{"formula": "As9Ga3La6Pt2Rh10", "sg": "C2", "case": "pair in the close arrangement", "xc": "optB88-vdW", "remark": "doubtful: it includes the strain energy of another functional's geometry", "E_int of the pair (< 0 for attraction) [eV]": -0.237}
{"formula": "Al4B7GaP12", "sg": "P3m1", "case": "middle dopant–dopant configuration", "xc": "HSE", "remark": "doubtful: the reference from which the result counts may be unsound", "E_int of the pair (< 0 for attraction) [eV]": -0.569}
{"formula": "Ba2ZnSi2SO6", "sg": "P1", "case": "close pair", "xc": "r2SCAN+SOC", "E_int of the pair (< 0 for attraction) [eV]": 0.834}
{"formula": "GeSe11Ta6", "sg": "P3", "case": "distant pair", "xc": "MACE-MPA-0 (machine-learned potential)", "remark": "doubtful: it includes the strain energy of another functional's geometry", "E_int of the pair (< 0 for attraction) [eV]": -1.210}